Simulation summary

Task: estimate the MACE-MPA-0 (machine-learned potential) result for CsBeBr3 in Cmc2_1.
Answer: ΔEf -1.54 eV atom⁻¹

Q: What does DFT-PBEsol give for the (001) surface of CaPtGe in P213 (6.4 Å film)?
A: The surface energy γ is 1.15 J/m².

Task: estimate the DFT-PBEsol result for a (1 0 0)-oriented surface of Rb2PBr5 in I4mm (19.3 Å slab).
Answer: CBM depth below vacuum 3.55 eV

Task: estimate the HISS result for a (10-11)-oriented surface of BaCa2P2 in P-3m1 (7.2 Å slab).
Answer: CBM depth below vacuum 1.37 eV